Computed values

RbKPb<sub>2</sub>As<sub>2</sub> (space group P3m1), Li<sub>i</sub> (q = 0) defect, 24-atom cell, from the pure elements by r²SCAN (remark: doubtful) → formation enthalpy 0.20 eV
Sr<sub>2</sub>RuGa<sub>3</sub> (space group P6<sub>3</sub>/mmc), V<sub>Sr</sub> (q = 0) defect, 36-atom cell, from the pure elements by GGA-PBEsol → formation enthalpy 1.76 eV
Hf<sub>2</sub>Ta<sub>2</sub>C<sub>3</sub> (space group R3m), V<sub>Ta</sub> (q = 0) defect (3-fold site), 28-atom cell, from the pure elements by AM05 (remark: doubtful: it includes the strain energy of another functional's geometry) → formation enthalpy 4.46 eV
K<sub>4</sub>CdBr<sub>6</sub> (space group R-3c), K<sub>i</sub> (q = 0) defect, 44-atom cell, from the pure elements by PET-OMat-S (machine-learned potential) (remark: doubtful) → formation enthalpy -0.78 eV
Y<sub>3</sub>Pd<sub>12</sub>Bi (space group P4/mmm), V<sub>Pd</sub> (q = 0) defect (site 5 of 5), 32-atom cell, from the pure elements by PET-OMat-S (machine-learned potential) → formation enthalpy 1.12 eV
YRh<sub>2</sub>Pt (space group C2/m), V<sub>Pt</sub> (q = 0) defect (site 2 of 2), 36-atom cell, from the pure elements by SG4 (remark: doubtful: it includes the strain energy of another functional's geometry) → formation enthalpy 2.29 eV
Zr<sub>2</sub>Pd<sub>2</sub>Ag<sub>2</sub>InAl (space group P-4m2), Al<sub>Zr</sub> (q = 0) defect (14-fold site), 32-atom cell, from the pure elements by r2SCAN+SOC (remark: doubtful: it includes the strain energy of another functional's geometry) → formation enthalpy 1.27 eV
In6NAs5 (space group Cm), neutral As vacancy (site 2 of 3), 36-atom cell, from the pure elements by LDA (remark: doubtful: it includes the strain energy of another functional's geometry) → formation enthalpy 2.09 eV
La<sub>2</sub>Pd<sub>4</sub>Zn<sub>3</sub>In (space group P-4m2), La<sub>Pd</sub> (q = 0) defect (site 2 of 3), 30-atom cell, from the pure elements by GGA-PBEsol (remark: doubtful: the cell's symmetry or starting geometry may have kept it from a lower structure) → formation enthalpy 1.87 eV
MoCrPt<sub>14</sub> (space group P4/mmm), Cr<sub>Pt</sub> (q = 0) defect (site 3 of 5), 32-atom cell, from the pure elements by MACE-MPA-0 (machine-learned potential) → formation enthalpy -0.54 eV
ScCoCuSn (space group F-43m), V<sub>Sc</sub> (q = 0) defect, 32-atom cell, from the pure elements by r²SCAN (remark: doubtful) → formation enthalpy 0.96 eV
NaN3 (space group R-3m), neutral Na vacancy, 32-atom cell, N-rich by r2SCAN+D3(BJ)-ATM (remark: doubtful: it includes the strain energy of another functional's geometry) → formation enthalpy 3.76 eV
La<sub>4</sub>BiAsSe<sub>2</sub> (space group P2/m), La<sub>i</sub> (q = 0) defect, 32-atom cell, from the pure elements by r2SCAN+SOC (remark: doubtful: it includes the strain energy of another functional's geometry) → formation enthalpy 3.53 eV
MgCdZn<sub>3</sub>O<sub>5</sub> (space group Cm), Cd<sub>Zn</sub> (q = 0) defect (site 3 of 3), 30-atom cell, from the pure elements by LDA (remark: doubtful: it includes the strain energy of another functional's geometry) → formation enthalpy 0.91 eV
Hf2PtSe4Te2, neutral Pt-on-Se antisite (site 3 of 4) in a sheet, 27-atom cell, from the pure elements by r2SCAN+rVV10+SOC (remark: doubtful: it includes the strain energy of another functional's geometry) → formation enthalpy 2.01 eV
CrAuSe<sub>4</sub> (space group P2/m), V<sub>Au</sub> (q = 0) defect, 24-atom cell, from the pure elements by BEEF-vdW (remark: doubtful: it includes the strain energy of another functional's geometry) → formation enthalpy 1.25 eV